Computed values

| crystal | space group | case | functional | average volume per atom [Å³/atom] |
|---|---|---|---|---|
| monoclinic TiMo3N4 | P2/m, #10 | +0.8% biaxial strain parallel to (001) | SevenNet-l3i5 (machine-learned potential) | 10 |
| trigonal InGaN2 | P3m1, #156 | - | WC | 13 |
| cubic BaCo3Ru4O12 | Im-3, #204 | - | PBE+U | 11 |
| rock-salt CaSe | Fm-3m | - | MACE-MPA-0 (machine-learned potential) | 27 |